When the (100) surface of Nb3Se2S4 [P42/n] is calculated with r2SCAN, the WF is 5.2 eV.

We ran r2SCAN on VRu<sub>2</sub>Ir(001) surface [Cmcm] and found that its WF is 4.7 eV.